Compound  System  Functional  Remark  BE(Si 2p3/2) relative to E_vac of the surface prior to adsorption (single-line experimental calibration) [eV]  ΔBE(Si 2p3/2) vs. the substrate peak [eV]  Si 2p3/2 XPS shift due to initial-state effects, measured from the substrate's own peak [eV]  Final-state contribution to the Si 2p3/2 core-level shift relative to the substrate peak [eV]
NH2/NH-terminated β-Si3N4(0001) with 6.0 NH2 nm⁻² and 6.0 NH nm⁻²  Si atom (in Cl4Si2; bonded to 3 Cl and Si) of the adsorbed product of the step N-Si(SiCl3)Cl2* + H → N-Si(SiCl3)Cl* + HCl (earlier: Si2Cl6 binds at N-H and loses Cl as HCl; SiCl3 = trichlorosilyl), surface coverage 0.67 nm⁻²  r²SCAN ΔSCF on r²SCAN+rVV10 geometries  its lab check passed, but had no case like this; the product may have lower forms  107.04  2.37  2.53  -0.16